Relaxed structures from a DFT study of interstitial O near the interface of amorphous ZrO2 on amorphous Al2O3

They can include metastable forms and reference structures, such as a clean host or a free molecule. Learned potentials proposed many of the starting structures, and made any amorphous part.

A periodic cell (Al104O317Zr80), relaxed in HSE06:
501
Lattice="11 11 0 -11 11 0 0 0 23.5601" pbc="T T T"
Al 1.227 12.617 -0.001
Al 3.212 7.187 0.103
Al 3.272 18.147 0.086
O 0.7 4.52 0.158
Zr -0.032 6.537 0.242
O 0.699 15.539 0.176
Zr 0.005 17.572 0.172
Zr -6.357 13.228 0.416
Zr 4.614 13.237 0.445
Zr 1.097 20.473 0.4
O -1.383 3.058 0.53
O -3.919 7.235 0.5
O 7.073 7.274 0.488
Zr 1.149 9.621 0.51
O -1.372 14.087 0.538
O 3.643 5.466 0.567
O -8.704 11.149 0.585
O 2.348 11.252 0.645
O 3.727 16.433 0.562
Zr -2.831 12.749 0.779
Zr 8.12 12.778 0.814
Zr -6.536 9.979 1.05
O -0.952 8.237 1.069
Zr -2.998 8.903 1.057
Zr 8.026 8.915 1.069
Zr 4.478 9.997 1.075
O -0.918 19.297 1.061
O 1.608 7.63 1.272
O 1.647 18.566 1.264
O -6.642 7.775 1.432
O 4.342 7.779 1.448
O 8.568 10.933 1.417
O -2.441 10.92 1.478
O -3.585 4.984 1.614
O -3.604 16.023 1.601
O 0.868 1.947 1.681
O -4.715 9.795 1.759
O 6.303 9.811 1.774
O 0.905 13.029 1.756
Zr -5.673 5.788 1.901
Zr 5.309 5.8 1.891
O -6.655 12.064 1.985
O 4.382 12.071 2.037
O -6.021 14.675 1.978
O 4.992 14.668 2.008
O -0.778 5.806 2.093
O -0.79 16.891 2.123
Zr -0.003 3.788 2.187
Zr -0.001 14.862 2.197
O 0.748 20.817 2.389
O 0.674 9.899 2.454
O -4.041 12.625 2.569
O 6.985 12.628 2.598
O -7.689 9.864 2.704
O 3.247 9.868 2.682
Zr -8.912 11.591 2.771
Zr 2.107 11.669 2.827
O 1.582 4.324 3.124
Zr -0.375 8.129 3.088
O -2.514 8.945 3.125
O 8.484 8.944 3.119
Zr -0.374 19.062 3.07
O 1.577 15.375 3.157
Zr 2.968 7.927 3.274
Zr 2.963 18.927 3.25
Zr -2.725 5.344 3.409
O 3.909 6.13 3.379
O -4.346 6.702 3.383
O 6.622 6.712 3.382
Zr -3.576 10.801 3.411
Zr 7.425 10.789 3.448
Zr -2.746 16.354 3.4
O 3.923 17.141 3.379
O -1.515 3.602 3.583
Zr -5.808 13.392 3.576
Zr 5.215 13.403 3.603
O -1.528 14.629 3.583
O 1.23 7.122 3.908
O 1.239 18.111 3.921
O -7.693 12.588 4.114
O -1.949 11.722 4.231
O 9.073 11.722 4.202
O 3.328 12.619 4.161
O -4.063 14.936 4.212
O 6.953 14.928 4.225
O -1.597 6.962 4.38
O -1.622 17.962 4.396
O -4.909 9.596 4.474
O 6.07 9.591 4.475
O -10.006 11.732 4.472
O 1.007 11.77 4.519
Zr 2.682 4.966 4.63
O -6.578 14.908 4.699
O 4.441 14.931 4.707
Zr 2.696 15.993 4.652
Zr -3.525 7.969 4.874
Zr 7.461 7.961 4.875
O -0.095 8.982 4.995
Zr -2.654 13.509 5.016
Zr 8.361 13.495 5.02
O -0.113 19.966 4.974
O -7.522 8.401 5.128
O 3.476 8.408 5.141
O 6.501 12.449 5.139
O -4.526 12.479 5.135
Zr 10.407 10.835 5.53
Zr -0.591 10.853 5.548
O 1.839 3.391 5.679
O -3.462 5.994 5.705
O -2.489 9.633 5.687
O 8.478 9.667 5.658
O 1.855 14.41 5.698
O -3.484 16.994 5.703
Zr -8.658 12.397 5.969
Zr 2.353 12.417 6.019
Zr -5.157 15.751 5.992
Zr 5.857 15.762 5.999
Zr -0.077 7.156 6.069
Zr -6.206 9.457 6.143
Zr -0.082 18.162 6.071
O 1.622 5.933 6.155
Zr 4.796 9.461 6.164
O 1.619 16.942 6.172
O -0.976 1.935 6.276
O -0.766 5.179 6.302
O -6.851 11.419 6.304
O 4.16 11.421 6.325
O -0.979 12.95 6.285
O -0.772 16.191 6.31
O 4.171 5.901 6.461
O 4.171 16.902 6.474
O -3.248 3.488 6.689
O -4.486 8.334 6.654
O 6.517 8.335 6.659
O -3.253 14.497 6.685
O -9.713 10.872 6.781
O 1.299 10.878 6.806
Zr 0.765 4.134 7.232
O -6.101 14.268 7.196
O 4.911 14.263 7.194
Zr 0.759 15.145 7.236
O 1.127 8.099 7.449
O 1.122 19.102 7.449
Zr -2.47 5.255 7.525
Zr -5.25 12.422 7.45
Zr 5.764 12.42 7.465
Zr -2.483 16.267 7.524
Zr -3.183 9.725 7.579
Zr 7.826 9.718 7.578
O -1.07 10.483 7.597
O 9.928 10.464 7.584
O -3.216 11.829 7.648
O -1.591 18.317 7.647
Zr 2.896 6.907 7.676
O -1.57 7.296 7.656
O 7.792 11.822 7.661
Zr 2.893 17.913 7.687
O 1.584 2.321 7.926
O -5.171 10.369 7.922
O 5.837 10.366 7.937
O 1.587 13.331 7.936
O -4.542 5.295 7.973
O -7.213 8.741 7.96
O 3.789 8.738 7.968
O -4.55 16.295 7.971
Zr -1.423 1.615 8.256
Zr -1.434 12.626 8.261
O -0.961 3.733 8.421
O -0.966 14.74 8.428
O 1.582 5.457 8.54
Zr 0.748 9.879 8.464
O 1.573 16.462 8.55
Zr 0.752 20.88 8.457
O -6.985 12.013 8.904
O 4.02 12.017 8.925
Zr -5.871 15.233 9.031
Zr 5.13 15.234 9.026
O -4.819 13.427 9.224
O 6.189 13.429 9.229
O 4.115 6.064 9.442
O 4.121 17.063 9.445
O 0.01 0.727 9.523
O -2.616 9.258 9.476
O 8.383 9.262 9.483
Zr 4.328 10.049 9.547
Zr -6.67 10.051 9.536
O 0.013 11.745 9.53
O -2.372 5.583 9.553
O -2.374 16.595 9.55
O 3.248 3.644 9.768
O -8.787 10.43 9.796
O 2.208 10.433 9.804
Zr -8.72 12.784 9.782
Zr 2.269 12.784 9.797
O 3.25 14.642 9.762
Zr -1.516 7.443 9.909
Zr -1.519 18.451 9.914
O 0.075 8.708 10.046
O 0.079 19.709 10.04
O -2.026 2.182 10.117
O -2.037 13.191 10.123
O -5.218 8.519 10.174
O 5.78 8.518 10.177
O 2.31 7.402 10.306
O 2.318 18.404 10.297
Zr 2.17 5.334 10.484
Zr 2.183 16.329 10.483
O 0.855 3.736 10.639
Zr -1.371 4.062 10.613
Zr -1.375 15.075 10.619
O -5.15 10.966 10.683
O 5.841 10.963 10.701
O 0.862 14.743 10.655
O -0.352 6.07 11.09
Zr -6.514 7.295 11.093
Zr 4.483 7.29 11.092
Zr -5.377 12.901 11.108
Zr 5.602 12.901 11.103
O -5.38 15.053 11.064
O 5.61 15.052 11.062
O -0.362 17.075 11.102
Zr -3.7 9.622 11.183
Zr 7.296 9.619 11.188
O -7.325 9.134 11.446
Zr -0.792 0.861 11.463
O 3.671 9.129 11.45
Zr -0.798 11.873 11.466
O -7.283 12.609 11.464
O 3.697 12.621 11.473
O -2.533 7.859 11.586
Zr 1.567 8.949 11.574
O -2.534 18.859 11.592
Zr 1.574 19.948 11.568
O 1.308 1.446 11.738
O 1.295 12.453 11.756
O -2.76 11.34 11.92
O 8.248 11.328 11.914
O -2.742 4.461 12.12
O -2.739 15.477 12.128
O -0.801 2.742 12.249
O 3.274 5.914 12.202
O -4.812 6.575 12.188
O 6.184 6.577 12.197
O 3.268 16.919 12.202
Al -4.458 4.845 12.259
O -0.036 10.123 12.284
O -0.809 13.754 12.25
Al -4.457 15.847 12.271
O -0.027 21.114 12.286
Al 0.902 3.181 12.359
Al 0.895 14.192 12.377
Al -0.206 6.277 12.86
Al -8.256 12.218 12.917
Al 2.732 12.225 12.929
O -4.531 13.102 12.93
O 6.467 13.082 12.917
Al -0.21 17.285 12.87
O 1.149 7.46 13.01
O 1.151 18.463 13.012
Al -3.429 7.352 13.107
O -4.016 9.106 13.149
Al -3.431 18.353 13.116
O 0.708 4.788 13.203
O 6.984 9.102 13.157
O 0.694 15.794 13.23
O -8.88 10.473 13.402
O 2.11 10.473 13.403
Al -2.887 12.343 13.504
Al 8.111 12.324 13.497
O 2.212 2.882 13.552
O 2.209 13.894 13.565
O -1.878 6.307 13.669
O -1.879 17.322 13.689
Al 2.769 6.58 13.807
O -6.758 11.65 13.845
O 4.236 11.642 13.836
O 9.831 11.749 13.831
O -1.171 11.765 13.836
Al 2.763 17.584 13.811
O -4.371 4.632 14.017
O -4.363 15.648 14.032
Al -2.585 4.548 14.105
O -7.437 8.188 14.132
O 3.558 8.187 14.14
Al 0.318 10.681 14.054
Al -2.58 15.566 14.13
Al 0.324 21.669 14.059
O -2.36 2.814 14.427
Al -7.418 10.013 14.434
Al 3.573 10.013 14.432
Al -5.372 12.533 14.414
Al 5.626 12.517 14.4
O -2.351 13.832 14.436
O 4.398 5.881 14.67
O 7.033 11.449 14.699
O -3.964 11.461 14.701
O 4.395 16.878 14.657
Al 1.519 4.057 14.841
Al -4.142 9.69 14.823
Al 6.86 9.677 14.833
O -4.213 7.329 14.885
O 6.786 7.336 14.905
Al 1.519 15.072 14.861
O 0.84 1.176 15.095
Al -0.791 2.106 15.078
O 0.84 12.187 15.098
Al -0.789 13.121 15.092
O 1.959 5.799 15.238
Al -6.084 7.544 15.181
Al 4.915 7.548 15.192
Al -5.573 15.638 15.301
Al 5.412 15.621 15.279
O 1.962 16.814 15.261
O -5.81 9.492 15.425
O 5.184 9.498 15.427
O -0.203 9.634 15.375
O -0.195 20.627 15.391
O -0.188 3.816 15.457
O -5.763 13.848 15.541
O 5.216 13.83 15.521
O -0.181 14.827 15.498
O -2.782 9.18 15.828
O 8.224 9.168 15.837
O -2.588 5.194 15.948
O -7.96 10.757 15.96
O 3.034 10.761 15.957
O -2.581 16.209 15.974
Al -2.811 7.311 16.078
Al -2.801 18.3 16.096
O 2.371 3.157 16.174
Al -8.823 12.303 16.233
Al 2.175 12.311 16.238
O 2.375 14.169 16.19
O -1.036 7.071 16.359
O -1.025 18.073 16.395
Al -1.694 10.422 16.536
Al 9.315 10.405 16.543
O -1.405 12.22 16.491
O 9.596 12.202 16.48
Al -0.8 5.159 16.579
Al -0.777 16.176 16.623
Al 0.038 8.45 16.659
Al 0.05 19.45 16.685
O -6.677 7.377 16.845
O 4.348 7.385 16.858
Al 2.203 6.201 16.979
O 5.837 15.86 17.039
Al 2.231 17.225 17.005
O -5.156 15.883 17.067
Al -6.656 10.31 17.175
Al 4.346 10.29 17.159
O 1.606 7.882 17.316
Al -5.511 13.437 17.314
Al 5.465 13.422 17.295
O 1.614 18.901 17.344
O -5.742 11.767 17.363
O 5.242 11.755 17.37
Al -3.377 4.596 17.467
O 0.672 5.446 17.505
O -3.765 13.846 17.548
O 7.216 13.81 17.5
Al -3.368 15.654 17.52
O -3.681 7.161 17.647
O 0.693 16.479 17.557
Al 8.479 12.63 17.74
O -3.644 18.14 17.689
O -0.646 9.71 17.791
O 8.014 10.947 17.825
O -2.984 10.963 17.825
Al -2.512 12.646 17.767
O -0.644 20.701 17.813
O -8.539 12.513 17.942
O 2.438 12.519 17.949
Al 2.525 3.351 17.965
Al -5.404 7.644 17.995
Al 5.623 7.632 18.012
Al 2.509 14.365 17.983
O -1.461 4.278 18.063
O 3.158 5.163 18.056
O -1.453 15.361 18.117
O 3.175 16.169 18.082
O -5.447 9.371 18.207
O 5.553 9.362 18.196
O 2.978 10.046 18.393
O -8.021 10.055 18.403
Al 4.867 4.983 18.629
O -6.619 14.165 18.579
O 4.384 14.158 18.579
Al 4.896 15.973 18.624
Al 2.134 8.627 18.846
Al -4.07 10.194 18.932
Al 6.909 10.199 18.929
Al 2.123 19.644 18.877
O 1.134 3.498 19.123
Al 0.087 4.962 19.163
O -3.444 5.055 19.2
O 1.13 14.523 19.158
Al 0.111 16.029 19.241
O -1.925 2.024 19.32
O -5.68 6.582 19.349
O -1.885 13.034 19.339
O -3.422 16.089 19.269
O 5.282 6.586 19.366
O -1.319 6.678 19.422
Al -3.062 6.89 19.404
Al -0.312 10.352 19.417
Al 2.676 11.482 19.45
Al -0.322 21.363 19.428
Al -8.334 11.491 19.456
Al -3.017 17.919 19.482
O -3.303 8.791 19.702
O 7.642 8.8 19.731
O -1.287 17.831 19.679
Al -2.242 3.797 19.758
O 0.623 8.889 19.755
O -10.16 11.614 19.766
O 0.862 11.583 19.794
Al -2.225 14.807 19.789
O 0.663 19.965 19.837
O 1.093 6.167 20.101
O 2.99 7.921 20.189
O 1.104 17.221 20.178
O 3.03 18.905 20.167
Al -0.096 7.419 20.333
O -4.297 11.391 20.297
O 6.667 11.396 20.287
Al 0.97 2.289 20.401
Al 0.995 13.282 20.411
O -8.277 12.999 20.475
O 2.744 12.988 20.459
O -5.723 15.439 20.462
O 5.308 15.432 20.452
O -1.542 10.754 20.578
O 9.426 10.767 20.576
Al -7.075 14.229 20.622
Al 3.95 14.216 20.592
Al -0.01 18.535 20.607
O -0.795 4.196 20.724
Al 8.223 12.256 20.72
O -7.272 10.626 20.764
O 3.724 10.62 20.764
Al -2.718 12.227 20.752
O -0.802 15.249 20.753
Al 2.614 6.326 21.027
O 7.785 14.017 21.049
Al 2.671 17.302 21.014
O -3.197 13.997 21.066
Al -5.309 6.071 21.183
Al 5.65 6.076 21.195
O -3.737 6.915 21.155
O -3.781 17.923 21.203
O 2.916 4.551 21.392
Al -3.75 8.66 21.414
Al 7.209 8.661 21.438
Al -7.056 8.864 21.384
Al 3.922 8.875 21.409
Al -5.737 11.252 21.443
O 2.958 15.525 21.361
Al 5.242 11.267 21.459
O -5.974 13.227 21.619
O 5.029 13.219 21.615
O -5.351 9.331 21.656
O 5.628 9.349 21.709
O -6.699 6.948 21.938
Al -4.644 14.443 21.856
Al 6.343 14.446 21.858
O 4.254 6.96 21.956
O -0.53 7.753 22.046
O 0.436 2.413 22.112
O 0.465 13.478 22.106
O -0.032 9.066 22.32
Al -1.342 10.528 22.34
Al 9.498 10.614 22.327
O 0.027 19.054 22.309
O -2.456 11.959 22.506
O 8.438 12.002 22.491
Al -0.689 3.837 22.558
O -4.651 5.055 22.599
O 1.822 6.477 22.649
O -2.685 9.34 22.635
O 8.365 9.289 22.609
Al -0.682 14.868 22.566
O -4.682 16.05 22.615
O 1.927 17.359 22.666
O -1.622 5.449 22.974
O -7.9 8.931 23.049
O -1.625 16.504 22.974
O 3.106 8.982 23.089
Al 2.467 15.569 23.13
O 0.031 21.946 23.082
Al 2.45 4.545 23.15
O -5.924 11.325 23.218
O 5.066 11.345 23.241
O 0.051 11.177 23.278
Al 1.256 1.539 23.509
O 2.759 2.78 23.457
Al -3.291 5.68 23.536
O -4.41 13.658 23.503
O 6.553 13.685 23.519
O 2.755 13.815 23.476
Al -3.305 16.717 23.517

A periodic cell (Al104O317Zr80, charge -1, net moment 1 μB), relaxed in HSE06:
501
Lattice="11 11 0 -11 11 0 0 0 23.5601" pbc="T T T"
O 0.686 4.555 0.103
Al 3.276 18.17 0.078
Zr -0.109 6.575 0.168
O 0.709 15.57 0.176
Zr 0.008 17.592 0.166
Zr 1.234 9.697 0.409
Zr -6.344 13.243 0.421
Zr 4.602 13.222 0.447
Zr 1.085 20.488 0.404
O 3.723 5.449 0.531
O -4.111 7.176 0.486
O 7.038 7.247 0.498
O -1.358 14.102 0.532
O -1.34 2.959 0.562
O -8.695 11.145 0.575
O 2.425 11.349 0.576
O 3.73 16.47 0.565
Zr -2.812 12.74 0.76
Zr 8.105 12.762 0.808
Zr -6.598 10.008 1.044
O -1.31 7.969 1.131
Zr -3.142 8.856 1.054
Zr 8.012 8.886 1.064
Zr 4.481 10.03 1.076
O -0.939 19.298 1.056
O 1.613 18.586 1.264
O -6.682 7.814 1.446
O 1.261 7.764 1.412
O -2.509 10.894 1.445
O 8.532 10.912 1.424
O 4.299 7.763 1.452
O -3.639 4.961 1.605
O -3.592 16.015 1.613
O 0.893 1.926 1.678
O 0.946 13.09 1.748
O -4.806 9.808 1.802
O 6.287 9.768 1.784
Zr -5.648 5.828 1.879
Zr 5.341 5.777 1.927
O 4.432 12.031 2.045
O -6.68 12.087 1.989
O 4.971 14.646 1.992
O -6.011 14.688 2.003
O -0.875 5.619 2.06
O -0.799 16.904 2.129
Zr -0.046 3.765 2.182
Zr 0.012 14.896 2.198
O 0.519 10.078 2.314
O 0.709 20.846 2.379
O -4.051 12.657 2.534
O 3.109 9.841 2.585
O 7.006 12.634 2.627
O -7.726 9.884 2.721
Zr -8.92 11.612 2.787
Zr 2.058 11.698 2.805
Zr -0.368 8.308 2.926
O 1.613 4.31 3.044
O 8.482 8.936 3.118
O -2.545 9.032 3.132
Zr -0.363 19.081 3.068
Zr 2.95 7.905 3.241
O 1.581 15.416 3.164
Zr -2.668 5.37 3.342
O -4.288 6.744 3.334
Zr 2.98 18.937 3.267
O 3.904 6.118 3.38
O 6.631 6.708 3.397
Zr -3.608 10.828 3.377
Zr 7.442 10.78 3.425
Zr -2.719 16.358 3.414
O 3.953 17.158 3.389
O -1.497 3.594 3.646
Zr -5.792 13.377 3.589
Zr 5.215 13.419 3.599
O -1.508 14.634 3.591
O 1.185 7.13 3.907
O 1.246 18.133 3.92
O -7.694 12.616 4.132
O 3.313 12.625 4.134
O 9.046 11.716 4.248
O -4.036 14.951 4.223
O 6.962 14.956 4.215
O -1.536 7.012 4.294
O -1.983 11.709 4.263
O -1.61 17.974 4.405
O -4.879 9.64 4.501
O 6.087 9.623 4.487
O -9.998 11.731 4.495
O 0.986 11.791 4.508
Zr 2.703 4.853 4.556
O -6.544 14.893 4.729
O 4.451 14.938 4.708
Zr 2.719 16.008 4.662
Zr -3.479 7.995 4.853
Zr 7.471 7.962 4.896
O -0.015 9.084 4.862
Zr -2.636 13.512 5.026
Zr 8.336 13.525 5.048
O -0.1 19.983 4.975
O -7.502 8.408 5.133
O 3.475 8.442 5.071
O -4.523 12.502 5.113
O 6.46 12.521 5.206
Zr 10.413 10.846 5.544
O 1.761 3.367 5.644
Zr -0.614 10.853 5.569
O -3.436 6.041 5.691
Zr 0.16 7.186 5.746
O 8.507 9.625 5.686
O 1.861 14.419 5.692
O -3.462 17.003 5.73
O -2.411 9.546 5.762
Zr -8.641 12.405 6.001
Zr 2.338 12.419 5.995
Zr -5.116 15.739 6.023
Zr 5.885 15.786 5.978
O 1.749 5.894 6.075
Zr -0.079 18.164 6.071
Zr -6.175 9.453 6.156
Zr 4.789 9.471 6.154
O 1.616 16.95 6.169
O -0.967 1.969 6.283
O -6.817 11.426 6.316
O 4.146 11.422 6.312
O -0.961 12.952 6.297
O -0.766 16.182 6.301
O -0.724 5.473 6.482
O 4.275 5.94 6.526
O 4.159 16.901 6.459
O -4.512 8.311 6.623
O -3.204 3.588 6.689
O 6.506 8.35 6.664
O -3.24 14.485 6.696
O -9.7 10.89 6.806
O 1.31 10.866 6.794
Zr 0.757 4.17 7.226
O -6.066 14.247 7.214
O 4.923 14.284 7.179
Zr 0.757 15.135 7.231
O 1.077 8.052 7.367
Zr 5.752 12.433 7.437
O 1.121 19.113 7.448
Zr -5.207 12.378 7.469
Zr -2.453 16.254 7.547
Zr -2.514 5.397 7.564
Zr 7.818 9.748 7.581
O -1.039 10.46 7.618
O 9.93 10.488 7.596
O -3.195 11.774 7.626
O 7.791 11.851 7.636
Zr 2.938 6.886 7.671
Zr -3.128 9.538 7.659
Zr 2.89 17.912 7.68
O -1.562 18.288 7.67
O 1.628 2.371 7.923
O -2.078 7.554 7.931
O 3.758 8.754 7.943
O 5.826 10.38 7.927
O 1.598 13.327 7.924
O -4.574 5.34 7.966
O -7.219 8.732 7.965
O -5.146 10.326 7.965
O -4.508 16.267 8.007
Zr -1.417 1.648 8.255
Zr -1.456 12.587 8.263
O -0.933 3.752 8.414
Zr 0.76 9.838 8.436
O -0.969 14.736 8.433
O 1.637 5.448 8.51
O 1.568 16.455 8.546
Zr 0.752 20.884 8.468
O -6.998 11.992 8.899
O 4.015 12.022 8.931
Zr -5.853 15.212 9.039
Zr 5.117 15.24 9.008
O 6.181 13.438 9.212
O -4.816 13.393 9.251
O 4.14 6.061 9.447
O 4.109 17.062 9.437
O 0.036 0.761 9.512
O 8.377 9.259 9.47
Zr -6.666 10.038 9.534
Zr 4.321 10.06 9.543
O 0.027 11.747 9.533
O -2.37 5.582 9.592
O -2.366 16.589 9.573
O -2.544 9.502 9.652
O 3.262 3.647 9.783
O -8.79 10.413 9.818
O 2.205 10.425 9.795
Zr -8.702 12.787 9.78
Zr 2.239 12.768 9.792
O 3.248 14.636 9.762
Zr -1.512 18.446 9.915
Zr -1.582 7.514 9.97
O 0.087 8.694 10.035
O 0.074 19.716 10.044
O -2.014 2.199 10.117
O -2.044 13.18 10.12
O -5.194 8.511 10.174
O 5.775 8.528 10.164
O 2.326 7.405 10.286
O 2.307 18.399 10.297
Zr 2.19 5.338 10.476
Zr 2.177 16.326 10.48
O 0.861 3.763 10.643
Zr -1.359 4.089 10.613
Zr -1.371 15.059 10.619
O -5.21 10.964 10.737
O 5.838 10.972 10.699
O 0.859 14.731 10.656
O 5.61 15.063 11.049
O -0.373 6.092 11.103
Zr -6.504 7.284 11.085
Zr 4.491 7.298 11.089
Zr -5.36 12.904 11.149
Zr 5.567 12.912 11.075
O -5.364 15.05 11.073
O -0.349 17.074 11.101
Zr 7.298 9.629 11.179
Zr -3.735 9.673 11.247
O 3.667 9.133 11.448
Zr -0.78 0.879 11.455
O -7.315 9.11 11.454
Zr -0.823 11.852 11.459
O -7.275 12.636 11.475
O 3.669 12.607 11.469
O -2.599 7.882 11.631
Zr 1.559 8.948 11.564
O -2.531 18.87 11.589
Zr 1.582 19.948 11.564
O 1.317 1.459 11.735
O 1.27 12.436 11.766
O 8.258 11.329 11.898
O -2.804 11.4 11.967
O -2.741 4.46 12.128
O -2.731 15.478 12.14
O 3.275 5.92 12.196
O -4.833 6.572 12.212
O 6.19 6.581 12.192
O -0.822 13.738 12.246
O 3.264 16.919 12.202
O -0.79 2.749 12.255
Al -4.458 4.844 12.255
O -0.06 10.106 12.29
Al -4.449 15.852 12.277
O -0.019 21.126 12.276
Al 0.91 3.196 12.358
Al 0.88 14.178 12.377
Al -0.214 6.283 12.867
Al -8.253 12.229 12.92
Al 2.711 12.216 12.929
O 6.451 13.074 12.889
Al -0.206 17.285 12.87
O 1.15 7.464 13.007
O -4.545 13.133 12.979
O 1.153 18.462 13.019
Al -3.464 7.362 13.147
O 6.977 9.109 13.146
Al -3.427 18.362 13.109
O 0.71 4.799 13.206
O -4.038 9.12 13.214
O 0.677 15.783 13.231
O -8.875 10.475 13.395
O 2.096 10.463 13.404
Al 8.103 12.325 13.479
Al -2.893 12.367 13.539
O 2.218 2.895 13.551
O 2.201 13.89 13.56
O -1.889 6.312 13.68
O -1.877 17.334 13.688
Al 2.765 6.583 13.802
O 4.217 11.643 13.839
O 9.823 11.747 13.822
Al 2.764 17.587 13.812
O -6.761 11.655 13.859
O -1.181 11.76 13.857
O -4.381 4.621 14.014
Al -10.675 10.674 14.046
O -4.356 15.665 14.039
Al -2.592 4.549 14.1
O -7.438 8.191 14.149
O 3.556 8.188 14.132
Al 0.303 10.671 14.059
Al -2.574 15.576 14.13
O -2.372 2.811 14.417
Al -7.425 10.015 14.442
Al 3.566 10.01 14.43
Al -5.385 12.541 14.447
Al 5.617 12.52 14.377
O -2.341 13.846 14.457
O 4.399 5.885 14.662
O -3.968 11.486 14.743
O 7.024 11.453 14.682
O 4.387 16.876 14.669
Al 1.514 4.063 14.838
Al 6.856 9.681 14.823
O -4.227 7.308 14.913
O 6.787 7.343 14.896
Al -4.149 9.721 14.872
Al 1.517 15.067 14.856
O 0.841 1.181 15.077
Al -0.796 2.109 15.058
O 0.841 12.18 15.095
Al -0.784 13.116 15.106
O 1.959 5.804 15.236
Al -6.088 7.541 15.198
Al 4.916 7.553 15.181
Al -5.57 15.65 15.303
Al 5.409 15.616 15.28
O 1.954 16.812 15.257
O -0.197 3.816 15.441
O 5.182 9.5 15.418
O -0.209 9.632 15.395
O -0.194 20.633 15.38
O -5.819 9.499 15.456
O 5.215 13.82 15.518
O -0.174 14.822 15.508
O -5.771 13.868 15.555
O 8.226 9.173 15.82
O -2.599 5.188 15.947
O -2.789 9.178 15.857
O 3.025 10.746 15.962
O -7.976 10.752 15.964
O -2.577 16.216 15.972
Al -2.817 7.303 16.091
Al -2.794 18.301 16.079
O 2.358 3.158 16.171
Al -8.832 12.304 16.23
Al 2.173 12.302 16.234
O 2.375 14.16 16.182
O -1.042 7.065 16.354
O -1.021 18.08 16.383
Al 9.317 10.412 16.527
O -1.398 12.216 16.506
O 9.604 12.209 16.469
Al -0.812 5.147 16.574
Al -1.684 10.416 16.559
Al -0.778 16.175 16.619
Al 0.029 8.439 16.677
Al 0.051 19.457 16.676
O 4.355 7.391 16.846
O -6.678 7.384 16.86
Al 2.187 6.197 16.977
O 5.837 15.856 17.037
Al 2.219 17.226 17
O -5.145 15.893 17.067
Al -6.651 10.305 17.171
Al 4.328 10.271 17.169
O 1.596 7.873 17.333
O -5.745 11.77 17.325
Al -5.51 13.437 17.318
Al 5.456 13.403 17.291
O 1.615 18.908 17.334
O 5.224 11.736 17.393
Al -3.378 4.58 17.468
O 0.663 5.434 17.492
O 7.203 13.796 17.501
Al -3.361 15.653 17.522
O -3.762 13.842 17.567
O 0.681 16.491 17.559
O -3.683 7.156 17.662
Al 8.488 12.638 17.73
O -3.631 18.143 17.676
O -0.639 9.698 17.818
O -2.976 10.961 17.843
O 8.01 10.956 17.796
Al -2.502 12.643 17.784
O -0.643 20.712 17.802
O -8.547 12.517 17.94
O 2.417 12.511 17.944
Al 2.519 3.354 17.96
O -1.476 4.241 18.039
O 3.156 5.167 18.044
Al -5.403 7.643 18.01
Al 5.633 7.625 17.995
Al 2.5 14.359 17.975
O -1.465 15.349 18.105
O 3.163 16.164 18.067
O -5.436 9.374 18.225
O 5.548 9.352 18.199
O 2.955 10.028 18.405
O -8.014 10.067 18.405
Al 4.859 4.979 18.615
O 4.366 14.149 18.554
O -6.626 14.165 18.562
Al 4.881 15.963 18.608
Al 2.102 8.61 18.875
Al 6.907 10.209 18.902
Al 2.127 19.655 18.864
Al -4.048 10.176 18.952
O 1.133 3.516 19.117
O 1.114 14.53 19.146
O -3.432 5.045 19.201
Al 0.078 4.988 19.161
Al 0.101 16.047 19.244
O -1.914 2.007 19.315
O -5.707 6.569 19.345
O -1.278 6.64 19.341
O 5.294 6.58 19.346
O -3.413 16.094 19.273
Al -3.026 6.869 19.401
Al 2.667 11.482 19.444
O -1.852 13.017 19.351
Al -0.321 21.373 19.419
Al -0.311 10.326 19.457
Al -8.337 11.505 19.458
Al -2.99 17.928 19.454
O -1.259 17.828 19.642
O -3.265 8.776 19.709
O 7.675 8.818 19.693
Al -2.233 3.783 19.753
O 0.607 8.862 19.811
O -10.164 11.626 19.764
O 0.86 11.574 19.804
Al -2.223 14.795 19.787
O 0.666 19.975 19.824
O 1.105 6.177 20.102
O 3.006 7.923 20.199
O 1.113 17.23 20.174
O 3.031 18.922 20.155
O -4.28 11.386 20.301
O 6.675 11.405 20.262
Al 0.953 2.311 20.396
Al -0.138 7.389 20.39
O 2.735 12.998 20.444
Al 0.985 13.285 20.394
O -5.729 15.433 20.442
O 5.309 15.412 20.416
O -8.288 13.018 20.474
O -1.526 10.723 20.626
O 9.429 10.757 20.575
Al -7.088 14.244 20.641
Al 3.941 14.221 20.588
Al -0.001 18.543 20.593
O -0.784 4.175 20.713
Al 8.23 12.246 20.713
O -0.818 15.279 20.748
O -7.268 10.643 20.764
O 3.733 10.641 20.755
Al -2.686 12.196 20.768
Al 2.599 6.339 21.036
O 7.785 14.001 21.04
Al 2.681 17.321 21.005
Al 5.707 6.062 21.143
O -3.746 6.895 21.14
O -3.19 13.97 21.054
Al -5.322 6.056 21.162
O -3.749 17.944 21.167
O 2.913 4.576 21.409
Al -3.738 8.641 21.415
Al 7.232 8.678 21.395
Al -7.05 8.873 21.371
Al 3.953 8.908 21.366
Al -5.725 11.251 21.444
Al 5.26 11.281 21.443
O 2.971 15.549 21.352
O -5.343 9.333 21.632
O 5.654 9.364 21.65
O -5.978 13.234 21.62
O 5.019 13.209 21.604
Al -4.63 14.427 21.844
Al 6.338 14.427 21.843
O -6.699 6.96 21.923
O 4.336 6.965 21.921
O -0.797 7.319 21.991
O 0.434 2.401 22.114
O 0.486 13.538 22.083
Al 9.494 10.601 22.324
O 0.011 19.062 22.293
Al -1.292 10.478 22.404
O 0.006 9.112 22.505
O -2.442 11.936 22.517
O 8.427 11.984 22.486
Al -0.704 3.819 22.569
O -4.704 5.027 22.574
O 8.356 9.278 22.609
Al -0.676 14.891 22.562
O -4.629 16.045 22.564
O 1.898 6.561 22.71
O -2.726 9.329 22.672
O 1.932 17.386 22.658
O -1.725 5.287 23.019
O -7.906 8.941 23.035
O -1.622 16.519 22.977
O 3.188 8.979 23.078
Al 2.481 15.607 23.125
O 0.02 21.943 23.084
Al 2.445 4.562 23.169
O -5.92 11.337 23.221
O 5.116 11.331 23.23
O 0.064 11.299 23.315
Al 1.268 1.546 23.508
O 2.767 2.794 23.462
Al -3.355 5.651 23.524
Al 3.435 7.156 23.526
Al 1.247 12.683 23.54
O -4.401 13.668 23.497
O 6.544 13.673 23.513
O 2.774 13.867 23.461
Al -3.298 16.701 23.527
